Calculated properties

We ran r²SCAN on KTaN₂ (I4̄2d, tetragonal) and found that its lattice constant a is 5.833 Å, its lattice constant c is 8.629 Å, its density is 5.612 g/cm³ and its mean distance to the nearest neighbour is 2.172 Å. When LaEuPo₂ (P4/mmm, tetragonal) (+2.25% shear, axes [001] and [100]) is calculated with PBEsol+SOC, the net magnetic moment is 1.75 μB/atom. When NaLi2BrI2 (I4/mmm) (at 3 GPa) is calculated with DD-r²SCANH, the calculated band gap is 6.77 eV. When YSH (P63/mmc) is calculated with LDA, the volume is 14.3 Å³/atom. We ran PBEsol on Mg₂CdZnTe₄ (I4̄, tetragonal) (remark: without LO-TO splitting) and found that its highest zone-center phonon frequency is 259 cm-1. We ran r²SCAN on HgBe₄STe₄ (R3m, rhombohedral) and found that its formation energy is -0.41 eV/atom. We ran mTASK on Ga3AlP2As2 (P3m1) and found that its calculated band gap is 2.04 eV. We ran HSEsol+SOC on InAuNiSn (P3m1, trigonal) (+1.5% isotropic strain within the (112̄0) plane) and found that its volume is 19.0 Å³/atom. When TaPtGa (F-43m) is calculated with LDA, the bulk modulus is 205 GPa. We ran BLYP on CaSc₂TiO₆ (R3̄, rhombohedral) (remark: doubtful) and found that its mean electron effective mass is 3.76 m_e. We ran r²SCAN on WC-type molybdenum mononitride and found that its lattice constant a is 2.865 Å, its lattice constant c is 2.845 Å, its density is 9.026 g/cm³ and its mean distance to the nearest neighbour is 2.182 Å. In the lab, MoN (P-6m2) shows a = 2.87, c = 2.81 Å (Bh). In the lab, MoN (hexagonal) shows a density of 9.18 g/cm³ (theoretical density). We ran r²SCAN+SOC on HfPtPdCu (I4̄m2, tetragonal) (+0.8% isotropic strain within the (001) plane) and found that its volume is 15.4 Å³/atom. We ran r²SCAN on theta-alumina (C2/m, monoclinic) (+2% isotropic strain within the (001) plane) and found that its longest distance from Al to its first shell of neighbours is 2.028 Å and its strain normal to the (001) plane is -0.904 %. We ran HSE06 on Fr₂CsK₃Cl₆ (C2/m, monoclinic) (fixed Fr₂CsK₃Br₆ cell) and found that its calculated smallest direct gap is 5.591 eV. When ordered GeSe₁.₅S₀.₅ (Fmm2, orthorhombic) is calculated with r²SCAN, the calculated band gap is 0.00 eV. When Mo₂RuNi (P4/mmm, tetragonal) is calculated with revTPSS, the density of states within about 0.2 eV of the Fermi level is 0.623 states/eV per atom and the mean Fermi velocity is 5.152 10⁵ m/s.